Ni3Si (Fm-3m) by DFT-r2SCAN -> near-Fermi-level density of states (DOS, window half-width ≈ 0.2 eV) 0.644 states/eV per atom, average Fermi velocity 4.696 10⁵ m/s